{"formula": "U2SbAsSe2", "sg": "P21/m", "case": "(010) surface, 4.0 Å film", "xc": "DFT-LDA", "remark": "doubtful: it includes the strain energy of another functional's geometry", "specific surface energy [J/m2]": 1.01}
{"formula": "(1 0 0) Sr2InSn surface", "sg": "P2_1/m", "case": "t_film = 18.7 Å", "xc": "sX-LDA", "computed band gap [eV]": 0.00}
{"formula": "(1 0 0) Y2Sb surface", "sg": "P4/nmm", "case": "t_film = 6.6 Å", "xc": "r2SCAN meta-GGA", "⟨d_NN⟩ [Å]": 3.132, "separation of the film's two opposite outermost atomic planes [Å]": 5.099, "min. internuclear distance [Å]": 3.095}
{"formula": "cassiterite (SnO2)", "case": "palladium substituting for tin, 25% Pd doping", "xc": "rev-vdW-DF2", "computed energy of the lowest unoccupied state relative to the highest occupied state [eV]": 0.059}
{"formula": "H4MnO2Br2", "sg": "C2/m", "xc": "r2SCAN meta-GGA", "remark": "not the ground state", "a-axis length [Å]": 7.809, "length of lattice vector b [Å]": 8.951, "c-axis lattice parameter [Å]": 3.887}
{"formula": "Sc2Au4ZnGa", "sg": "R-3m", "xc": "GGA-PBEsol", "K_0 [GPa]": 126}
{"formula": "(1 0 0) GeSc2Te4 surface", "sg": "I-4m2", "case": "t_film = 8.7 Å", "xc": "HSEsol", "computed minimum direct band gap [eV]": 1.134}
{"formula": "RuRh2Co", "sg": "P4/mmm", "xc": "r2SCAN meta-GGA", "remark": "doubtful", "Voigt–Reuss–Hill shear modulus [GPa]": 150.8, "E_VRH [GPa]": 378.0, "elastic stiffness constant C11 [GPa]": 496.4, "elastic stiffness constant C12 [GPa]": 104.6, "elastic stiffness constant C13 [GPa]": 179.5, "elastic stiffness constant C33 [GPa]": 378.1}
{"formula": "ZnTe", "sg": "F-43m", "case": "Co substituting for Zn, 1 in 27", "xc": "r2SCAN meta-GGA", "net spin magnetic moment per cell [Bohr magnetons]": 3, "largest on-site spin moment [Bohr magnetons]": 2.349}
{"formula": "CaYNi4Si4", "sg": "Cmmm", "case": "gold substituting for nickel, 1/12 substitution", "xc": "PET-OMat-S (machine-learned potential)", "energy of substitution [eV]": 0.72}
{"formula": "ordered SrMg0.5Zn0.5", "sg": "Fm-3m", "xc": "GGA-PBEsol", "volume [Å³ per atom]": 31.5}
{"formula": "(1 1 0) LaRhGe surface", "sg": "I4_1md", "case": "t_film = 7.6 Å", "xc": "HISS+SOC", "DOS within ~0.2 eV of E_F [states/eV per atom]": 0.468}
{"formula": "(11-20) V4AuAsN2 surface", "sg": "P-6m2", "case": "t_film = 6.0 Å", "xc": "HSE06 hybrid DFT", "DOS within ~0.2 eV of E_F [states/eV per atom]": 0.375}
{"formula": "WReS3Se", "sg": "Cm", "case": "freestanding sheet, 1-layer", "xc": "r²SCAN+D3(BJ)", "⟨d_NN⟩ [Å]": 2.404, "height difference Δz between the highest and lowest atoms [Å]": 3.381, "a-axis length [Å]": 3.181, "length of lattice vector b [Å]": 5.542}
{"formula": "La2Rh3Zn", "sg": "P6_3/mmc", "xc": "PET-OMat-S (machine-learned potential)", "volume [Å³ per atom]": 19.3}
{"formula": "Ti2C", "sg": "P-3m1", "case": "neutral carbon vacancy defect, 27-atom supercell", "xc": "DFT-LDA", "DOS within ~0.4 eV of E_F [states/eV per atom]": 0.954}
{"formula": "V2MoCo", "sg": "Fm-3m", "xc": "GGA-PBEsol", "DOS within ~0.4 eV of E_F [states/eV per atom]": 1.069, "spin polarization around the Fermi energy [%]": 23.66, "largest on-site spin moment [Bohr magnetons]": 0.708}
{"formula": "BaZn3P3", "sg": "Pm-3n", "case": "neutral antisite phosphorus on the zinc sublattice, 28-atom host supercell, chemical potentials taken from the elemental phases", "xc": "MACE-MPA-0 (machine-learned potential)", "E_form [eV]": 0.14}
{"formula": "(11-20) SrAu6Ge surface", "sg": "R-3m", "case": "t_film = 10.3 Å", "xc": "r2SCAN meta-GGA", "work function [eV]": 4.70}
{"formula": "stannite Cu2CdSnS4", "sg": "I-42m", "case": "Hg substituting for Cd, 1 in 4", "xc": "r2SCAN meta-GGA", "computed energy of the lowest unoccupied state relative to the highest occupied state [eV]": 0.187}
{"formula": "Ba2LaFeO6", "sg": "Fm-3m", "case": "rubidium substituting for barium, 1/8 substitution", "xc": "mBEEF", "remark": "not the ground state", "net spin magnetic moment per cell [Bohr magnetons]": 13, "largest on-site spin moment [Bohr magnetons]": 2.500}
{"formula": "Mg2ZrRh", "sg": "F-43m", "xc": "r2SCAN meta-GGA", "DOS within ~0.4 eV of E_F [states/eV per atom]": 0.833}
{"formula": "(1 0 0) ScPd4Au surface", "sg": "Cmmm", "case": "t_film = 6.0 Å", "xc": "GGA-PBEsol", "DOS within ~0.2 eV of E_F [states/eV per atom]": 0.514}
{"formula": "MgPb3Se2Te2", "sg": "R3m", "case": "neutral lead vacancy defect (site 2 of 3), 32-atom host supercell, chemical potentials taken from the elemental phases", "xc": "HSE06 hybrid DFT", "remark": "doubtful: it includes the strain energy of another functional's geometry", "E_form [eV]": 2.35}
{"formula": "(1 1 0) Mg2AuSn surface", "sg": "P4/mmm", "case": "t_film = 6.9 Å", "xc": "HSE06 hybrid DFT", "work function [eV]": 4.15}
{"formula": "PdZrAs2", "sg": "P4/nmm", "case": "(100) surface, 5.8 Å film", "xc": "GGA-PBEsol", "work function [eV]": 4.55}
{"formula": "BaYNO", "sg": "Pca21", "case": "(100) surface, 3.6 Å film", "xc": "r2SCAN meta-GGA", "electron affinity [eV]": 1.32}
{"formula": "(1 0 0) FePd8 surface", "sg": "I4/mmm", "case": "t_film = 8.2 Å", "xc": "r2SCAN meta-GGA", "DOS within ~0.2 eV of E_F [states/eV per atom]": 0.902, "spin polarization around the Fermi energy [%]": -50.82, "largest on-site spin moment [Bohr magnetons]": 3.633}
{"formula": "Se", "sg": "Pm-3m", "xc": "WC", "DOS within ~0.4 eV of E_F [states/eV per atom]": 0.525}
{"formula": "(1 0 1) Sc4ZrRu5 surface", "sg": "P4/mmm", "case": "t_film = 12.5 Å", "xc": "GGA-PBEsol", "specific surface energy [J/m2]": 2.46}
{"formula": "PbMn2I6", "sg": "C2/m", "xc": "HSE06+D3", "mean interlayer d-spacing [Å]": 7.133}
{"formula": "Tl3AsSe3", "sg": "R3m", "xc": "GGA-PBEsol", "formation energy from the elements [eV atom⁻¹]": -0.26}